## YScAgAu in P4mm, #99
r2SCAN results
remark: metallic, and in good metals electrons carry most of the heat
electronic heat conductivity λe at 300 K by the Wiedemann–Franz–Lorenz law: 25 W/(m K)
B/G: 2.76
longitudinal sound velocity vL: 3.98 km s⁻¹
vt: 1.97 km s⁻¹
mean acoustic wave velocity: 2.21 km s⁻¹
TD: 237 K
κ_min: 0.57 W/(m K)

## Hf2TaAlB8 in P6/mmm
r2SCAN results
remark: metallic, and in good metals electrons carry most of the heat
electronic heat conductivity λe at 300 K by the Wiedemann–Franz–Lorenz law: 53 W/(m K)
B/G: 1.36
longitudinal sound velocity vL: 7.10 km s⁻¹
vt: 4.32 km s⁻¹
mean acoustic wave velocity: 4.77 km s⁻¹
TD: 675 K
κ_min: 2.0 W/(m K)

## BaNiGa2 in R-3m, #166
r2SCAN results
remark: metallic, and in good metals electrons carry most of the heat
electronic heat conductivity λe at 300 K by the Wiedemann–Franz–Lorenz law: 18 W/(m K)
B/G: 1.97
longitudinal sound velocity vL: 4.04 km s⁻¹
vt: 2.22 km s⁻¹
mean acoustic wave velocity: 2.48 km s⁻¹
TD: 261 K
κ_min: 0.59 W/(m K)

## NaAuGe in Imm2, #44
r2SCAN results
remark: metallic, and in good metals electrons carry most of the heat
electronic heat conductivity λe at 300 K by the Wiedemann–Franz–Lorenz law: 39 W/(m K)
B/G: 2.50
longitudinal sound velocity vL: 3.41 km s⁻¹
vt: 1.74 km s⁻¹
mean acoustic wave velocity: 1.95 km s⁻¹
TD: 214 K
κ_min: 0.52 W/(m K)

## Sc2Ni2Si in Immm, #71
r2SCAN results
remark: metallic, and in good metals electrons carry most of the heat
electronic heat conductivity λe at 300 K by the Wiedemann–Franz–Lorenz law: 24 W/(m K)
B/G: 2.76
longitudinal sound velocity vL: 6.14 km s⁻¹
vt: 3.03 km s⁻¹
mean acoustic wave velocity: 3.41 km s⁻¹
TD: 409 K
κ_min: 1.1 W/(m K)

## Mo2Ga2C in P63/mmc
r2SCAN results
remark: metallic, and in good metals electrons carry most of the heat
electronic heat conductivity λe at 300 K by the Wiedemann–Franz–Lorenz law: 27 W/(m K)
B/G: 1.77
longitudinal sound velocity vL: 6.08 km s⁻¹
vt: 3.45 km s⁻¹
mean acoustic wave velocity: 3.84 km s⁻¹
TD: 469 K
κ_min: 1.2 W/(m K)

## Ni5Ge3 in C2/c, #15
r2SCAN results
remark: metallic, and in good metals electrons carry most of the heat
PBEsol Wiedemann-Franz electronic thermal conductivity κel at 300 K: 21 W/(m K)
B/G: 2.73
longitudinal sound velocity vL: 5.48 km s⁻¹
vt: 2.72 km s⁻¹
mean acoustic wave velocity: 3.05 km s⁻¹
TD: 395 K
κ_min: 1.2 W/(m K)

## Sc5HfN5 in C2/m, #12
r2SCAN results
remark: metallic, and in good metals electrons carry most of the heat
electronic heat conductivity λe at 300 K by the Wiedemann–Franz–Lorenz law: 37 W/(m K)
B/G: 1.32
longitudinal sound velocity vL: 8.24 km s⁻¹
vt: 5.06 km s⁻¹
mean acoustic wave velocity: 5.58 km s⁻¹
TD: 716 K
κ_min: 1.9 W/(m K)

## MgNiPtZn in I-4m2, #119
r2SCAN results
remark: metallic, and in good metals electrons carry most of the heat
electronic heat conductivity λe at 300 K by the Wiedemann–Franz–Lorenz law: 150 W/(m K)
B/G: 2.71
longitudinal sound velocity vL: 4.59 km s⁻¹
vt: 2.28 km s⁻¹
mean acoustic wave velocity: 2.56 km s⁻¹
TD: 319 K
κ_min: 0.89 W/(m K)

## NbAgAu2 in P4/mmm, #123
r2SCAN results
remark: metallic, and in good metals electrons carry most of the heat
electronic heat conductivity λe at 300 K by the Wiedemann–Franz–Lorenz law: 49 W/(m K)
B/G: 3.53
longitudinal sound velocity vL: 3.80 km s⁻¹
vt: 1.72 km s⁻¹
mean acoustic wave velocity: 1.94 km s⁻¹
TD: 223 K
κ_min: 0.60 W/(m K)

## Sc2Zr2N3 in C2/m, #12
r2SCAN results
remark: metallic, and in good metals electrons carry most of the heat
electronic heat conductivity λe at 300 K by the Wiedemann–Franz–Lorenz law: 19 W/(m K)
B/G: 1.55
longitudinal sound velocity vL: 7.77 km s⁻¹
vt: 4.58 km s⁻¹
mean acoustic wave velocity: 5.08 km s⁻¹
TD: 634 K
κ_min: 1.7 W/(m K)

## YNiP2 in I-4m2
r2SCAN results
remark: metallic, and in good metals electrons carry most of the heat
electronic heat conductivity λe at 300 K by the Wiedemann–Franz–Lorenz law: 35 W/(m K)
B/G: 1.49
longitudinal sound velocity vL: 6.80 km s⁻¹
vt: 4.05 km s⁻¹
mean acoustic wave velocity: 4.48 km s⁻¹
TD: 523 K
κ_min: 1.3 W/(m K)

## Nb4Mo3Ru in Pmmm, #47
r2SCAN results
remark: metallic, and in good metals electrons carry most of the heat
electronic heat conductivity λe at 300 K by the Wiedemann–Franz–Lorenz law: 84 W/(m K)
B/G: 2.45
longitudinal sound velocity vL: 6.10 km s⁻¹
vt: 3.14 km s⁻¹
mean acoustic wave velocity: 3.51 km s⁻¹
TD: 411 K
κ_min: 1.1 W/(m K)

## Nb2Ru6B in Fm-3m, #225
r2SCAN results
remark: metallic, and in good metals electrons carry most of the heat
electronic heat conductivity λe at 300 K by the Wiedemann–Franz–Lorenz law: 40 W/(m K)
B/G: 2.04
longitudinal sound velocity vL: 6.66 km s⁻¹
vt: 3.63 km s⁻¹
mean acoustic wave velocity: 4.04 km s⁻¹
TD: 503 K
κ_min: 1.4 W/(m K)

## Sc2PdCuAl4 in Amm2, #38
r2SCAN results
remark: metallic, and in good metals electrons carry most of the heat
electronic heat conductivity λe at 300 K by the Wiedemann–Franz–Lorenz law: 31 W/(m K)
B/G: 1.60
longitudinal sound velocity vL: 6.64 km s⁻¹
vt: 3.88 km s⁻¹
mean acoustic wave velocity: 4.30 km s⁻¹
TD: 500 K
κ_min: 1.2 W/(m K)

## CaLaZn2 in Fm-3m
r2SCAN results
remark: metallic, and in good metals electrons carry most of the heat
electronic heat conductivity λe at 300 K by the Wiedemann–Franz–Lorenz law: 23 W/(m K)
B/G: 1.66
longitudinal sound velocity vL: 4.00 km s⁻¹
vt: 2.31 km s⁻¹
mean acoustic wave velocity: 2.56 km s⁻¹
TD: 259 K
κ_min: 0.55 W/(m K)

## TiNb2Pt in P4_2/mmc, #131
r2SCAN results
remark: metallic, and in good metals electrons carry most of the heat
electronic heat conductivity λe at 300 K by the Wiedemann–Franz–Lorenz law: 17 W/(m K)
B/G: 2.05
longitudinal sound velocity vL: 5.64 km s⁻¹
vt: 3.06 km s⁻¹
mean acoustic wave velocity: 3.42 km s⁻¹
TD: 397 K
κ_min: 1.0 W/(m K)

## ScMg2Cu in I4/mmm, #139
r2SCAN results
remark: metallic, and in good metals electrons carry most of the heat
electronic heat conductivity λe at 300 K by the Wiedemann–Franz–Lorenz law: 36 W/(m K)
B/G: 1.82
longitudinal sound velocity vL: 5.47 km s⁻¹
vt: 3.08 km s⁻¹
mean acoustic wave velocity: 3.43 km s⁻¹
TD: 379 K
κ_min: 0.89 W/(m K)

## ScRhPtSn in I-4m2, #119
r2SCAN results
remark: metallic, and in good metals electrons carry most of the heat
electronic heat conductivity λe at 300 K by the Wiedemann–Franz–Lorenz law: 19 W/(m K)
B/G: 2.57
longitudinal sound velocity vL: 4.74 km s⁻¹
vt: 2.40 km s⁻¹
mean acoustic wave velocity: 2.69 km s⁻¹
TD: 312 K
κ_min: 0.81 W/(m K)

## Y3Mg7Ru in P6_3/mmc, #194
r2SCAN results
remark: metallic, and in good metals electrons carry most of the heat
electronic heat conductivity λe at 300 K by the Wiedemann–Franz–Lorenz law: 20 W/(m K)
B/G: 1.76
longitudinal sound velocity vL: 4.86 km s⁻¹
vt: 2.76 km s⁻¹
mean acoustic wave velocity: 3.07 km s⁻¹
TD: 314 K
κ_min: 0.68 W/(m K)

## BaAuGa in P2_13, #198
r2SCAN results
remark: metallic, and in good metals electrons carry most of the heat
electronic heat conductivity λe at 300 K by the Wiedemann–Franz–Lorenz law: 12 W/(m K)
B/G: 3.03
longitudinal sound velocity vL: 3.07 km s⁻¹
vt: 1.47 km s⁻¹
mean acoustic wave velocity: 1.65 km s⁻¹
TD: 162 K
κ_min: 0.36 W/(m K)

## Pr2Ni2In in P4/mbm, #127
r2SCAN results
remark: metallic, and in good metals electrons carry most of the heat
electronic heat conductivity λe at 300 K by the Wiedemann–Franz–Lorenz law: 15 W/(m K)
B/G: 2.38
longitudinal sound velocity vL: 3.85 km s⁻¹
vt: 2.00 km s⁻¹
mean acoustic wave velocity: 2.24 km s⁻¹
TD: 238 K
κ_min: 0.56 W/(m K)

## Y3SeS2 in P-3m1
r2SCAN results
remark: metallic, and in good metals electrons carry most of the heat
electronic heat conductivity λe at 300 K by the Wiedemann–Franz–Lorenz law: 19 W/(m K)
B/G: 2.15
longitudinal sound velocity vL: 5.43 km s⁻¹
vt: 2.91 km s⁻¹
mean acoustic wave velocity: 3.25 km s⁻¹
TD: 345 K
κ_min: 0.80 W/(m K)

## Ti4GeN3 in P63/mmc
r2SCAN results
remark: metallic, and in good metals electrons carry most of the heat
electronic heat conductivity λe at 300 K by the Wiedemann–Franz–Lorenz law: 23 W/(m K)
B/G: 1.61
longitudinal sound velocity vL: 8.47 km s⁻¹
vt: 4.94 km s⁻¹
mean acoustic wave velocity: 5.48 km s⁻¹
TD: 731 K
κ_min: 2.1 W/(m K)